Simulation summary

PBEsol+DMFT run on TiVO₄ (Pca2₁) finished: max. long-lived d moment (PM state) = 0.942 μB, maximum instantaneous local moment of a d shell = 1.544 μB
PBEsol+DMFT run on K₂NiBr₅ (P4/mmm) finished: max. long-lived d moment (PM state) = 0.671 μB, maximum instantaneous local moment of a d shell = 1.373 μB
PBEsol+DMFT run on Fe2Sb3 (R-3c), (10-11) surface, 10.4 Å film finished: max. long-lived d moment (PM state) = 1.909 μB, maximum instantaneous local moment of a d shell = 2.342 μB, quasi-particle mass in units of the bare band mass = 2.740
PBEsol+DMFT run on MnFeCo₂ (P4/mmm) finished: max. long-lived d moment (PM state) = 3.321 μB, maximum instantaneous local moment of a d shell = 3.532 μB
PBEsol+DMFT run on PdRh₃Ni (Cm) finished: max. long-lived d moment (PM state) = 0.290 μB, maximum instantaneous local moment of a d shell = 1.305 μB, quasi-particle mass in units of the bare band mass = 1.456
PBEsol+DMFT run on K₂TlFeO₄ (I4̄), Pb-for-Fe substitution, 1 in every 4 substituted (remark: not the ground state) finished: max. long-lived d moment (PM state) = 4.615 μB, maximum instantaneous local moment of a d shell = 4.652 μB
PBEsol+DMFT run on Sr₃Ni₄Sb₄ (I4̄2m), neutral Ni-site vacancy, 33 atoms/cell finished: max. long-lived d moment (PM state) = 0.129 μB, maximum instantaneous local moment of a d shell = 0.978 μB
PBEsol+DMFT run on Fe₄RhPt (F4̄3m), neutral Fe-on-Rh antisite, 24 atoms/cell finished: max. long-lived d moment (PM state) = 2.664 μB, maximum instantaneous local moment of a d shell = 2.865 μB